Calculated properties

Cs$_{2}$NaTa$_{3}$O$_{9}$ (P-3m1)
functional: TASK
remark: doubtful
direction-averaged hole mass m$_{h}$ (harmonic mean): 1.491 mₑ